{"formula": "CaMnScO4", "sg": "#5", "xc": "r²SCAN+U+rVV10", "formation enthalpy [eV per atom]": -3.1}
{"formula": "TiTaCu", "sg": "P4/nmm", "xc": "DFT (r2SCAN)", "formation enthalpy [eV per atom]": -0.1}
{"formula": "Ru2MnSb", "sg": "P4/mmm", "xc": "DFT (r2SCAN)", "formation enthalpy [eV per atom]": -0.1}
{"formula": "GdPtCu2Zn2", "sg": "Cm", "xc": "r²SCAN+rVV10", "formation enthalpy [eV per atom]": -0.5}
{"formula": "KGe2Te2", "sg": "#164", "xc": "r²SCAN+rVV10", "formation enthalpy [eV per atom]": -0.2}
{"formula": "DyPt2Sb", "sg": "#62", "xc": "DFT (PBE)", "formation enthalpy [eV per atom]": -0.9}
{"formula": "Cs3ZnBr5", "sg": "#140", "xc": "r²SCAN+rVV10", "formation enthalpy [eV per atom]": -1.8}
{"formula": "AgMnSe2", "sg": "#122", "xc": "r²SCAN+rVV10", "formation enthalpy [eV per atom]": -0.4}